Calculations on HfTiCrN<sub>3</sub> (11-20) (space group No. 156) (7.7 Å thick film) with r2SCAN (remark: not the ground state; doubtful: it includes the strain energy of another functional's geometry) yield an E<sub>surf</sub> of 2.6 J/m2.
With optB86b-vdW, we obtain for SnPb<sub>2</sub>SeTe<sub>2</sub> (11-20) (space group No. 156) (11.1 Å thick film) (remark: doubtful: it includes the strain energy of another functional's geometry) an E<sub>surf</sub> of 0.5 J/m2.
With PET-OMat-S (machine-learned potential), we obtain for Ga<sub>3</sub>InAsSb<sub>3</sub> (11-20) (space group No. 160) (6.5 Å thick film) an E<sub>surf</sub> of 0.4 J/m2.
With r²SCAN+D3(BJ)-ATM, we obtain for ScSr<sub>2</sub>O<sub>3</sub>F (100) (space group No. 129) (10.1 Å thick film) (remark: doubtful: it includes the strain energy of another functional's geometry) an E<sub>surf</sub> of 1.0 J/m2.
With mBEEF, we obtain for Ir<sub>3</sub>Nb<sub>2</sub>Mg (110) (space group No. 123) (8.3 Å thick film) (remark: doubtful: it includes the strain energy of another functional's geometry) an E<sub>surf</sub> of 2.4 J/m2.
Calculations on Sn<sub>6</sub>GaBa<sub>2</sub> (110) (space group No. 225) (7.2 Å thick film) with optB88-vdW (remark: doubtful: it includes the strain energy of another functional's geometry) yield an E<sub>surf</sub> of 0.5 J/m2.
Calculations on CsCl-type ZnSc (110) (9.3 Å thick film) with LDA yield an E<sub>surf</sub> of 1.6 J/m2.
With HSE06, we obtain for ZnCo<sub>4</sub> (110) (space group No. 87) (11.8 Å thick film) (remark: doubtful: it includes the strain energy of another functional's geometry) an E<sub>surf</sub> of 1.8 J/m2.